Calculated properties

Task: estimate the DD-PBE0 on HSE06 geometries result for a complex of a substitutional Sc impurity at the Mg site and a Mg monovacancy (Sc_Mg–V_Mg) in MgO (charge 0, spin 1/2, about Cs symmetry, nucleus: Sc with 6 O at 2.03 to 2.18 Å, part of the defect, 4.59 Å from the atom with the most spin) (remark: HSE06, which gave the structure, may spread the hole too far).
Answer: spin density integrated over the atom's Voronoi cell 0.000 electrons

Q: What does r2SCAN meta-GGA give for an In atom (bonded to 5 O; to 6 O without the defect; 2.67 Å from the defect) at an O vacancy (charge +2; the missing O was bonded to 2 In and 2 Zn; nearest metals Zn at 2.1 Å, In at 2.4 Å, Zn at 2.5 Å, In at 2.7 Å and In at 3.2 Å) in amorphous In-Zn mixed oxide with a molar In-to-Zn ratio of 2:1 (remark: such values missed their lab check, which had only other elements; a learned potential made the glass; the sign means little, as η is near 1)?
A: The ¹¹⁵In nuclear quadrupole coupling constant (C_Q) is 158 MHz and the asymmetry parameter of the nuclear quadrupole interaction is 0.91.